Within r2SCAN+rVV10 with HSE06 band edges, a platinum-on-molybdenum substitution in 2H-molybdenum disulphide in P63/mmc is found to have a highest stable charge state of 1 e.

Interstitial Ta in β-MoSi2 in P6222 was studied in r2SCAN with HSE06 band edges (remark: a lower state may be missing; the guest may have taken a host atom's site; a further charge may be stable; this method missed its lab check), where its highest stable charge state equals 1 e and its minimum stable charge state equals -1 e.

Within DD-RSH-CAM, a vanadium-on-silicon substitution in sinoite (disilicon dinitride oxide) (remark: this method missed its lab check) is found to have a highest stable charge state of 1 e.

Within HSE06, Br on S's site in 2H-WS2 in P63/mmc (remark: this method missed its lab check) is found to have a highest stable charge state of 1 e and a minimum stable charge state of 0.00 e.

Within r2SCAN with HSE06 band edges, a titanium interstitial defect in ferroelectric lithium tantalate (remark: a lower state may be missing; the guest may have taken a host atom's site; a further charge may be stable) is found to have a highest stable charge state of 4 e and a minimum stable charge state of 0.00 e.

An iron interstitial defect in tetragonal zirconium dioxide in P42/nmc was studied in HSE06 (remark: a lower state may be missing; a further charge may be stable; this method missed its lab check), where its highest stable charge state equals 6 e and its minimum stable charge state equals 0.00 e.

Within r2SCAN with HSE06 band edges, Cd on Hf's site in HfO2 in Pca21 (remark: a further charge may be stable) is found to have a highest stable charge state of 0.00 e and a minimum stable charge state of -2 e.

A silicon-on-oxygen substitution in β-gallium(III) oxide (4i lattice site, nearest-neighbour shell of 3 Ga atoms, mean separation 1.87 Å) was studied in DD-RSH-CAM (remark: a lower state may be missing; a further charge may be stable), where its highest stable charge state equals 4 e and its minimum stable charge state equals 0.00 e.

An oxygen-on-germanium substitution in zinc-blende GeSi was studied in HSE06 (remark: a further charge may be stable), where its highest stable charge state equals 0.00 e and its minimum stable charge state equals -1 e.

Within DD-RSH-CAM, a boron interstitial defect in rhombohedral bismuth(III) telluride (remark: a lower state may be missing; this method missed its lab check) is found to have a highest stable charge state of 3 e and a minimum stable charge state of 0.00 e.

A beryllium-on-carbon substitution in 4H-silicon carbide (substitutional site 2a, coordination number 4 with Si ligands, mean bond length at the site 1.89 Å) was studied in r2SCAN with HSE06 band edges (remark: a further charge may be stable), where its highest stable charge state equals 4 e and its minimum stable charge state equals -2 e.

Within r2SCAN with HSE06 band edges, a carbon interstitial defect in orthorhombic HZO in Cmmm (remark: a lower state may be missing; a further charge may be stable) is found to have a highest stable charge state of 4 e and a minimum stable charge state of -2 e.

A nitrogen-on-carbon substitution in monoclinic boron carbide in Cm (substitutional site 2a, coordination number 4 with B ligands, mean bond length at the site 1.56 Å) was studied in HSE06 (remark: this method missed its lab check), where its highest stable charge state equals 1 e and its minimum stable charge state equals -1 e.

Si on Ga's site in zinc-blende GaAs in F-43m was studied in DD-RSH-CAM (remark: this method missed its lab check), where its highest stable charge state equals 1 e and its minimum stable charge state equals 0.00 e.

A chromium-on-aluminum substitution in B3 aluminum antimonide was studied in HSE06 (remark: a charge may not be stable; this method missed its lab check), where its highest stable charge state equals 1 e.

A carbon interstitial defect in cubic yttria in Ia-3 was studied in HSE06 (remark: a lower state may be missing; this method missed its lab check), where its highest stable charge state equals 4 e and its minimum stable charge state equals -2 e.

Within DD-RSH-CAM, an oxygen-on-arsenic substitution in cubic In3AlAs4 in P-43m (ordered alloy) (remark: a further charge may be stable; this method missed its lab check) is found to have a highest stable charge state of 1 e and a minimum stable charge state of -1 e.

Interstitial Pt in α-quartz SiO2 in P3221 was studied in HSE06 (remark: a lower state may be missing; this method missed its lab check), where its highest stable charge state equals 2 e and its minimum stable charge state equals -2 e.

An aluminum interstitial defect in anatase (titania) was studied in r2SCAN with HSE06 band edges (remark: a lower state may be missing; a further charge may be stable), where its highest stable charge state equals 3 e and its minimum stable charge state equals 0.00 e.

A hafnium-on-arsenic substitution in α-arsenic selenide (Wyckoff position 4e, coordinated by 3 Se at 2.42 Å on average) was studied in HSE06 (remark: this method missed its lab check), where its highest stable charge state equals 1 e.

Within DD-RSH-CAM, a manganese-on-aluminum substitution in wurtzite aluminum nitride (remark: this method missed its lab check) is found to have a highest stable charge state of 2 e and a minimum stable charge state of -1 e.

Within DD-RSH-CAM, a rhodium-on-germanium substitution in tetragonal GeSi3 in P-4m2 (ordered alloy) (remark: this method missed its lab check) is found to have a highest stable charge state of 1 e and a minimum stable charge state of -1 e.

A carbon interstitial defect in monoclinic ScAl7N8 in Cm (ordered alloy) was studied in DD-RSH-CAM (remark: a lower state may be missing; this method missed its lab check), where its highest stable charge state equals 4 e and its minimum stable charge state equals -2 e.

Na on Ti's site in cubic SrTiO3 in Pm-3m was studied in DD-RSH-CAM, where its highest stable charge state equals 1 e and its minimum stable charge state equals -3 e.

A bromine-on-nitrogen substitution in hexagonal boron nitride was studied in r2SCAN+rVV10 with HSE06 band edges, where its highest stable charge state equals 2 e and its minimum stable charge state equals -2 e.

Within HSE06, a manganese-on-silicon substitution in alpha-silicon nitride in P31c (6c Wyckoff site, 4 N neighbors, mean distance 1.74 Å) (remark: this method missed its lab check) is found to have a highest stable charge state of 1 e and a minimum stable charge state of -2 e.

An erbium-on-aluminum substitution in corundum (aluminum oxide) was studied in r2SCAN with HSE06 band edges, where its highest stable charge state equals 1 e and its minimum stable charge state equals 0.00 e.

Within HSE06, a magnesium-on-tellurium substitution in α-tellurium dioxide (remark: a further charge may be stable) is found to have a highest stable charge state of 0.00 e and a minimum stable charge state of -2 e.

Within DD-RSH-CAM, a scandium-on-tin substitution in rutile stannic oxide (remark: a lower state may be missing; the carriers may be the host's own; a charge may not be stable; a further charge may be stable; this method missed its lab check) is found to have a highest stable charge state of 1 e.

A hydrogen interstitial defect in alpha-germanium monoselenide was studied in r2SCAN+rVV10 with HSE06 band edges, where its highest stable charge state equals 1 e and its minimum stable charge state equals -1 e.

Within DD-RSH-CAM, a rhenium-on-tin substitution in romarchite (stannous oxide) (remark: this method missed its lab check) is found to have a highest stable charge state of 1 e and a minimum stable charge state of 0.00 e.

Within r2SCAN with HSE06 band edges, a carbon interstitial defect in Y3Al5O12 garnet (remark: a lower state may be missing) is found to have a highest stable charge state of 4 e and a minimum stable charge state of -2 e.